DFT results

At the DFT-PBEsol level, Al₃Ga₂P₄As (R3m, #160) (remark: doubtful: it includes the strain energy of another functional's geometry) shows a formation energy of -0.47 eV/atom.